First-principles data

Formula  Space group  System  Method  Remark  Result
Bi6O8S  R-3  electrons  HSE06 + SOC  -  S at carrier concentration 1e+18 cm⁻³ and T = 600 K -602 uV/K; S at carrier concentration 1e+19 cm⁻³ and T = 600 K -405 uV/K; S at carrier concentration 1e+20 cm⁻³ and T = 600 K -214 uV/K; S at carrier concentration 1e+21 cm⁻³ and T = 600 K -62 uV/K
arsenopyrite (iron sulfarsenide)  -  T = 600 K  DFT (r2SCAN)  -  3rd-order/2nd-order force ratio in percent for thermal displacements with classical statistics 16; percentage of the inverse lifetime of heat-carrying phonons due to four-phonon collisions 5; tunnelling contribution as a percentage of thermal conductivity 1
monoclinic ordered Mg0.5Hg0.5S  Cm  T = 300 K  DFT (r2SCAN)  -  lattice thermal conductivity along the a axis within a single 100 nm grain 0.76 W m⁻¹ K⁻¹; b-axis lattice thermal conductivity of a single 100 nm grain 2.0 W m⁻¹ K⁻¹; c-axis lattice thermal conductivity of a single 100 nm grain 0.70 W m⁻¹ K⁻¹
tetragonal Al2BiSb  I-42d  -  r²SCAN + SOC  The undoped crystal's own electrons and holes change the coefficient by 10 μV/K or more up to 10¹⁸ per cm³ at 900 K, and the second set's often at heavier doping and lower temperature too. Those values hang on the gap, and on giving electrons and holes the same relaxation time. r2SCAN usually makes a gap too narrow. HSE06 gives these bands a gap of 0.86 eV  intrinsic Seebeck coefficient at 600 K -320 uV/K; intrinsic Seebeck coefficient at 900 K -204 uV/K
rhombohedral Bi2ScInO6  R3  -  DFT (r2SCAN)  -  powder SHG coefficient 7.37 pm/V; maximum SHG coefficient d for parallel pump and harmonic polarizations 9.23 pm/V; Miller δ 0.089 pm/V
rutile magnesium fluoride  -  T = 600 K  DFT (r2SCAN)  -  phonon thermal conductivity along the a axis 8.4 W m⁻¹ K⁻¹; b-direction phonon thermal conductivity kph 8.4 W m⁻¹ K⁻¹; lattice thermal conductivity κl in the c direction 13 W m⁻¹ K⁻¹
monoclinic RbAgZrSeS2  P21/m  -  r²SCAN+rVV10  -  √⟨u_a²⟩ of Zr at 298 K 0.106 angstrom; rms displacement of Zr along the b axis at 298 K 0.083 angstrom; u_rms of Zr along c at 298 K 0.100 angstrom; √⟨u_a²⟩ of Se at 298 K 0.123 angstrom; rms displacement of Se along the b axis at 298 K 0.109 angstrom; u_rms of Se along c at 298 K 0.101 angstrom
monoclinic Y6N5  C2/m  -  DFT (r2SCAN)  -  average volume per atom 16.2 Å³/atom
orthorhombic BaCaMgSbAs  Cmc21  T = 600 K  r²SCAN+rVV10  -  lattice thermal conductivity along the a axis within a single 100 nm grain 1.0 W m⁻¹ K⁻¹; b-axis lattice thermal conductivity of a single 100 nm grain 0.65 W m⁻¹ K⁻¹; c-axis lattice thermal conductivity of a single 100 nm grain 0.95 W m⁻¹ K⁻¹
monoclinic AgBSe2  C2/c  hole carriers  r²SCAN + SOC  -  S at carrier concentration 1e+18 cm⁻³ and T = 900 K 671 uV/K; S at carrier concentration 1e+19 cm⁻³ and T = 900 K 474 uV/K; S at carrier concentration 1e+20 cm⁻³ and T = 900 K 279 uV/K; S at carrier concentration 1e+21 cm⁻³ and T = 900 K 100 uV/K
orthorhombic AlSbSe3  Cmc21  -  DFT (r2SCAN)  -  powder SHG coefficient 25.2 pm/V; maximum SHG coefficient d for parallel pump and harmonic polarizations 35.6 pm/V; Miller δ 0.065 pm/V
orthorhombic LaRhIr  Imma  -  PBEsol + SOC  -  critical temperature for superconductivity with Coulomb parameter μ* = 0.10 0.22 K; critical temperature for superconductivity with Coulomb parameter μ* = 0.16 0.00 K
half-Heusler ErAuSn  -  -  DFT (r2SCAN)  -  high-frequency relative permittivity 19.3; ε_ionic 0.96; optical index n 4.40; birefringence magnitude 0.000; sub-bandgap reflectance 0.396; electronic polarizability volume 15.0 Å³ per formula unit
hexagonal WSi2  P6222  electrons  r²SCAN + SOC  The undoped crystal's own electrons and holes change the coefficient by 10 μV/K or more up to 10¹⁹ per cm³ at 300 K, up to 10²⁰ at 600 K and up to 10²⁰ at 900 K, and the second set's often at heavier doping and lower temperature too. Those values, of which some even have their sign reversed, hang on the gap, and on giving electrons and holes the same relaxation time. HSE06 gives these bands a gap of 0.41 eV  maximum power factor divided by relaxation time at 300 K 20 ×10¹⁰ W/(m K² s); maximum power factor divided by relaxation time at 600 K 53 ×10¹⁰ W/(m K² s); maximum power factor divided by relaxation time at 900 K 77 ×10¹⁰ W/(m K² s)
AgInGeSe4  I-4  -  r²SCAN and r²SCAN+rVV10  signs depend on the cell's orientation  clamped-ion electro-optic coefficient r41 -3.94 pm/V; clamped-ion electro-optic coefficient r63 -3.93 pm/V; clamped-ion electro-optic coefficient r51 2.53 pm/V; clamped-ion electro-optic coefficient r13 2.53 pm/V
monoclinic Bi2Te2Se  P21/m  -  r²SCAN + SOC  The undoped crystal's own electrons and holes change the coefficient by 10 μV/K or more up to 10¹⁹ per cm³ at 300 K, up to 10²⁰ at 600 K and up to 10²¹ at 900 K, and the second set's often at heavier doping and lower temperature too. Those values, of which some even have their sign reversed, hang on the gap, and on giving electrons and holes the same relaxation time. r2SCAN usually makes a gap too narrow. HSE06 gives these bands a gap of 0.17 eV  intrinsic Seebeck coefficient at 300 K with DOS scattering -192 uV/K; intrinsic Seebeck coefficient at 600 K with DOS scattering -121 uV/K; intrinsic Seebeck coefficient at 900 K with DOS scattering -113 uV/K